Formula & Case & Method & Remark & Ru 3d5/2 XPS peak position on a Fermi-referenced binding-energy scale calibrated with one measured line [eV] & XPS chemical shift of Ru 3d5/2 from the substrate component [eV] & Ru 3d5/2 XPS shift due to initial-state effects, measured from the substrate's own peak [eV] & Final-state contribution to the Ru 3d5/2 core-level shift relative to the substrate peak [eV] \\
\hline
bare Ru(0001) & surface Ru atom (bonded to 9 Ru, and to Ti of the adsorbate; level with the adsorbate-free surface's top heavy atom) beside the adsorbed product of the step TiCl4 → TiCl3* + Cl*, coverage 0.99 per nm² & r2SCAN ΔSCF on r2SCAN+rVV10 geometries & its lab check passed, but had no case like this; the product may have lower forms & 279.59 & -0.40 & -0.66 & 0.26 \\